Task: estimate the r2SCAN+rVV10 result for La2H5 (P63/mmc).
Answer: formation energy -0.69 eV atom⁻¹

Task: estimate the r2SCAN result for CsLiPb2Te3 (R3m).
Answer: magnetic moment per atom 0.00 Bohr magnetons per atom

Q: What does r2SCAN give for SnSb2Te (R3m)?
A: The formation energy is -0.12 eV atom⁻¹.

Task: estimate the DD-r2SCANH with spin-orbit coupling result for YbClF (P4/nmm).
Answer: theoretical electronic band gap 3.62 eV

Q: What does GW (G0W0 from r2SCAN) give for Ca2Na2NCl3 (P-3m1)?
A: The theoretical electronic band gap is 4.06 eV.

Task: estimate the r2SCAN+rVV10 result for Pb2TlTe2Br (I4/mmm).
Answer: crystallographic density Dx 7.57 g cm⁻³ and E_coh per atom 3.12 eV atom⁻¹

Task: estimate the r2SCAN result for FeLaBaO4 (I4mm).
Answer: magnetic moment per atom 0.00 Bohr magnetons per atom

Task: estimate the r2SCAN result for Bi2Sr2ICl (P4/nmm).
Answer: smallest principal plasma frequency ħω_p 0.36 eV, flat-surface absorptance averaged over the solar spectrum 39 %, plasmonic figure of merit −ε′/ε″ at 633 nm 1.16, reflectivity at 633 nm 69 % and visible light transmittance of a film 10 nm thick 85 %